With PBE+U, we obtain for Co₂LuNaF₈ in I422, no. 97 a V/N of 12.3 Å^3/atom.